With HSE06 on r²SCAN geometries, we obtain for an O atom (bonded to 1 In, 1 Ga and 1 Zn at 1.81 to 2.14 Å) in a-InGaZnO₄ model prepared by cooling at 270 K/ps (defect-free, quenched sample 6) (remark: such values missed their lab check; a learned potential made the glass) a quadrupole coupling C_Q of ¹⁷O of -4.22 MHz.